DFT results

According to r2SCAN on HSE06 geometries, interstitial F next to interstitial F in alpha-quartz SiO2 in P3221 (charge -1, spin 1/2, about C1 symmetry, nucleus: O with 2 Si at 1.61 to 1.62 Å, 2.61 Å from the atom with the most spin) (remark: this charge is never the stable one; HSE06, which gave the structure, may spread the hole too far; in a test radical the isotropic part was over 25% off the all-electron value) has an isotropic part of the ¹⁷O hyperfine tensor of -11.6 MHz and an electron–nuclear dipolar coupling constant T for ¹⁷O (A∥ = A_iso + 2T) of -5.29 MHz.